Formula & Space group & Case & Theory & Remark & Result \\
\hline
alpha-Bi2Pd & C2/m & (010) surface, 6.5 Å film & PW91 & - & electronic density of states near the Fermi level (within about 0.2 eV) 0.516 states/eV per atom \\
Ba6SiGeI4 & Fdd2 & - & DFT (PBE) & - & a 10.22 Å; b lattice parameter 14.26 Å; unit-cell edge length c 29.88 Å; D$_{calc}$ 4.371 g/cm^3; ⟨d$_{NN}$⟩ 3.391 Å; smallest interatomic separation 3.269 Å \\
Mg3ZnO4 & C2/m & - & hybrid DFT (HSE06) & - & theoretical E$_g$^dir 5.242 eV \\
CdZnTe2 & P3m1 & (11-20) surface, 11.0 Å film & DFT (r2SCAN) & - & theoretical E$_g$^dir 2.055 eV \\
PtNiGeSi(010) slab & P2$_1$/m & 5.4 Å thick & DFT (PBE) & - & surface energy γ 1.36 J m⁻² \\
Fe$_3$CoB$_4$ & Amm2 & - & DFT (r2SCAN) & - & electronic density of states near the Fermi level (within about 0.4 eV) 0.625 states/eV per atom; spin polarisation of the electronic states near the Fermi level -37.65 %; largest single-site spin moment (m$_{max}$) 1.797 μB \\
tetragonal WO$_3$ & P4/ncc & neutral interstitial hydrogen (H$_\text{i}$), W-rich limit, 32-atom supercell & DFT (r2SCAN) & - & formation energy -0.24 eV \\
pyrite-type ZnSe$_2$(110) slab & Pa$\bar{3}$ & 8.8 Å thick & DFT (PBEsol) & - & surface energy γ 0.43 J m⁻² \\
PbSiC$_2$ & P3m1 & - & DFT (PBE) & - & Hill shear modulus 92.68 GPa; E$_{VRH}$ 225.9 GPa; elastic stiffness c11 267.7 GPa; elastic stiffness c12 71.69 GPa; elastic stiffness c13 46.69 GPa; elastic stiffness c33 343.1 GPa \\
NiPS3 & C2/m & sheet, 1 layer & DFT (LDA) & not the ground state & net magnetic moment μ 0.33 μB/atom \\
Bi$_3$SbTe$_6$ & Cm & isolated sheet, 1 monolayer & PET-MAD-S 1.6+D3(BJ) (machine-learned potential) & - & cleavage energy 0.33 J m⁻² \\
CdSnSb2 & R3m & P substituting for Sb (next to 1 Cd and 3 Sn), 1 in 14 & DFT (PBEsol) & - & a 4.593 Å; unit-cell edge length c 22.09 Å; mean dopant-site bond length (CN = 4) 2.645 Å; per-atom volume change ΔV/V$_0$ -2.025 % \\
LiFeP & P4/nmm & - & rev-vdW-DF2 & doubtful & electronic density of states near the Fermi level (within about 0.4 eV) 0.483 states/eV per atom \\
HfSnS2Te2 & Pm & - & PBE+D3(BJ) & - & a 6.378 Å; b lattice parameter 3.738 Å; unit-cell edge length c 6.813 Å; D$_{calc}$ 6.306 g/cm^3; ⟨d$_{NN}$⟩ 2.655 Å; angle between the a and c axes of the conventional cell 91.35 ° \\
SnGe & P$\bar{3}$m1 & - & DFT (PBE) & - & electronic density of states near the Fermi level (within about 0.4 eV) 0.197 states/eV per atom \\
ZrTi4N5 & Immm & (001) surface, 22.8 Å film & optB88-vdW & - & workfunction 2.90 eV \\